Simulation summary

| Formula | System | Functional | Remark | ⁶³Cu NQCC (eQV_zz/h) [MHz] | Electric field gradient asymmetry parameter |
|---|---|---|---|---|---|
| baddeleyite-type hafnium oxide | In_Hf-Cuᵢ, charge +1, spin 1/2, about C1 symmetry, nucleus: Cu with 4 O at 1.90 to 1.93 Å, 1 In at 2.51 Å and 1 Hf at 2.58 Å, part of the defect and with the most spin | HSE | not checked against measurements | 24.4 | 0.10 |